First-principles data

| Compound | Space group | Functional | Result |
|---|---|---|---|
| Pd-Pt-Bi compound Pd$_6$PtBi$_2$ | C2/m, #12 | r2SCAN meta-GGA | field gradient Vzz (Bi) -6.20 ×10²¹ V/m²; field gradient's asymmetry (Bi) 0.35; quadrupole coupling size (Bi) 63.2 MHz; highest NQR line (Bi) 10.4 MHz |
| strontium lanthanum arsenide (SrLa$_5$As$_6$) | C2/m, #12 | r2SCAN+rVV10 | field gradient Vzz (Sr) 0.18 ×10²¹ V/m²; field gradient's asymmetry (Sr) 0.31; quadrupole coupling size (Sr) 1.35 MHz; highest NQR line (Sr) 0.222 MHz |
| Ca-Sc-Pt-Ga compound Ca$_2$ScPt$_4$Ga$_3$ | P$\bar{4}$m2, #115 | r2SCAN meta-GGA | field gradient Vzz (Ca) 1.14 ×10²¹ V/m²; field gradient's asymmetry (Ca) 0.03; quadrupole coupling size (Ca) 1.13 MHz; highest NQR line (Ca) 0.242 MHz; field gradient Vzz (Sc) 1.02 ×10²¹ V/m²; field gradient's asymmetry (Sc) 0.00 |
| HfTa2Fe9 | R-3m | r2SCAN meta-GGA | field gradient Vzz (Hf) 17.0 ×10²¹ V/m²; field gradient's asymmetry (Hf) 0.00; quadrupole coupling size (Hf) 1388 MHz; highest NQR line (Hf) 297 MHz; field gradient Vzz (Ta) 6.05 ×10²¹ V/m²; field gradient's asymmetry (Ta) 0.00 |